Calculated properties

According to HSE06 on r2SCAN geometries, a Zn atom (bonded to 4 O at 1.89 to 2.11 Å) in amorphous InGaZnO4 cooled from the melt at 270 K/ps (sample 7, generated by quenching, no defect introduced) (remark: such values missed their lab check; a learned potential made the glass; the sign means little, as η is near 1) has a quadrupole coupling C_Q of ⁶⁷Zn of -27.0 MHz.